At the HSE06 level, Mg(NH3)2Cl2 [C2/m] shows a theoretical smallest direct gap of 6.37 eV and a theoretical band-gap energy (incl. SOC) of 6.37 eV.

At the HSE06 level, CoO6TeY [P-31c] shows a theoretical smallest direct gap of 4.63 eV and a theoretical band-gap energy (incl. SOC) of 4.63 eV.

According to HSE06, MnN6Np3 [Cmc21] has a theoretical smallest direct gap of 0.52 eV.

At the r²SCAN+rVV10 level, K3Pm2DySe6 [C2/m] (remark: 4f levels left out) shows a theoretical smallest direct gap of 2.62 eV.

According to HSE06, CaLaFeSnO6 [Pc] has a theoretical smallest direct gap of 3.81 eV and a theoretical band-gap energy (incl. SOC) of 3.78 eV.

According to HSE06, Na2Tl2PtO6 [C2/m] has a theoretical smallest direct gap of 2.51 eV, a theoretical band-gap energy (incl. SOC) of 2.19 eV and a theoretical SOC-corrected minimum direct gap of 2.46 eV.

At the HSE06 level, AlCrV2O6 [R3] shows a theoretical smallest direct gap of 2.63 eV.

At the HSE06 level, I12La6NaOs [R-3] shows a theoretical smallest direct gap of 1.15 eV.

According to HSE06, Rb4MgF6 [R-3c] has a theoretical smallest direct gap of 7.72 eV and a theoretical band-gap energy (incl. SOC) of 7.71 eV.

According to r²SCAN+rVV10, C8H14N4O4 [P-1] has a theoretical smallest direct gap of 3.25 eV.

According to HSE06, KLi2RbS2 [P4mm] has a theoretical smallest direct gap of 3.97 eV and a theoretical band-gap energy (incl. SOC) of 3.88 eV.

According to HSE06, BeN3PaSr [P21/m] has a theoretical smallest direct gap of 3.38 eV, a theoretical band-gap energy (incl. SOC) of 2.97 eV and a theoretical SOC-corrected minimum direct gap of 3.37 eV.